Within MS1, a Co atom occupying a Pt lattice site (6-fold site) in rhombohedral RbPt2S3 [R-3m] (1 in every 8 substituted) (remark: doubtful: it includes the strain energy of another functional's geometry) is found to have an energy of substitution of 0.5 eV.

Within r2SCAN meta-GGA, a Mo atom occupying a Si lattice site in monoclinic Cu2SiS3 [Cc] (1 in every 6 substituted) is found to have an energy of substitution of 0.8 eV.